Calculated properties

| Crystal | Space group | Case | Method | Average volume per atom [A^3/atom] |
|---|---|---|---|---|
| MoW3S8 | P-6m2 | - | r²SCAN+rVV10 | 18.1 |
| AlPt7 | Fm-3m | - | GFN1-xTB (tight binding) | 16.3 |
| W2NiCoAs4 | P-3m1 | - | r²SCAN | 15.0 |
| In3Ga2As4P | Cm | - | HSEsol | 24.9 |
| In4ZnCdO8 | R3m | - | r²SCAN+rVV10 | 13.1 |
| AlIn4P3As2 | R3m | - | GGA-PBEsol | 25.4 |
| Zn4CdBeS2TeSe3 | P1 | - | r²SCAN | 22.4 |
| CsLiGeF6 | P312 | +3% biaxial strain in the (0001) plane | HSE | 17.8 |